perturbation theory for the Raman spectrum (r²SCAN, on vdW-DF3-opt2's modes) run on ZrP2O6 (space group R-3, no. 148) finished: scattering efficiency of the strongest Raman line between 700 and 1400 cm⁻¹ = 296.4 10⁻⁹ per cm and steradian, share of the strongest Raman line between 700 and 1400 cm⁻¹ in the area of all above 50 cm⁻¹, longitudinal ones aside = 64 %, scattering efficiency of all the Raman lines between 700 and 1400 cm⁻¹, longitudinal ones aside = 311.7 10⁻⁹ per cm and steradian